First-principles data

crystal, symmetry, case, theory, remark, result
Pb3MgS4, "P4/mmm, No. 123", -, PET-MAD-S 1.6 (machine-learned potential), -, single-crystal elastic constant C44 15.35 GPa; isotropic Poisson ratio (VRH) 0.298; vL (polycrystal) 3.792 km/s; transverse acoustic velocity vT in polycrystalline form 2.035 km/s; Debye temperature ΘD from the average sound velocity 231.5 K
CrTeBr, "C2/m, No. 12", -, TPSSh, -, calculated band gap 0.91 eV
K3Rb2AuO2Te, P-4m2, -, HSE06, -, calculated minimum direct band gap 2.513 eV; harmonic mean of the directional hole effective masses 1.896 m0
AuPb4P2, "C2/m, No. 12", -, WC, -, density of states within about 0.2 eV of the Fermi energy 0.350 states/eV per atom
La2Fe2SiGe3, "Cm, No. 8", -, PET-OMat-S (machine-learned potential), -, Hill shear modulus 50.19 GPa; E_Hill 126.6 GPa; ω_max(Γ) of the simulation cell 365.9 cm-1; energy per atom referenced to the Pm atomic arrangement 29.59 meV per atom; isotropic Poisson ratio (VRH) 0.262; vL (polycrystal) 4.757 km/s
Ni3Pb, Pm-3m, on the lattice of Pd3Pb, HSEsol, -, calculated band gap 0.00 eV
Pt5CuP, P4/mmm, "+1.5% biaxial strain in the (001) plane, other dimensions held", r2SCAN-L, -, density of states within about 0.2 eV of the Fermi energy 0.799 states/eV per atom
Ba2PtCu, "R3m, No. 160", -0.75% biaxial strain in the (0001) plane, optB88-vdW, -, volume 36.4 Å3/atom
Rb2CdZnF6, "Fm-3m, No. 225", -, AM05, -, bulk modulus B 66 GPa
α-NbO2, I41/a, +3.6% shear strain between [001] and [110], PBEsol, -, calculated minimum direct band gap 0.537 eV
C2H7N3Se2, "P-1, No. 2", -, r2SCAN+D3(BJ), -, calculated band gap 1.20 eV
Na2BaNb2O7, "I4/mmm, No. 139", -, LDA, -, volume 13.0 Å3/atom
LaInHgS3, "Cmcm, No. 63", -0.5% uniaxial strain along [100], r2SCAN, -, largest In–ligand distance in the first coordination shell 3.222 angstrom; strain averaged over the two transverse directions 0.154 %
Cs2ScI5, "P4/mmm, No. 123", -, MS0, doubtful, CBM effective mass 2.63 m0
ZrV2N, "Cmmm, No. 65", -, PBEsol+DMFT, -, calculated band gap 0.00 eV
Ti4InSiN2, "P-6m2, No. 187", -, r2SCAN, -, volume 13.3 Å3/atom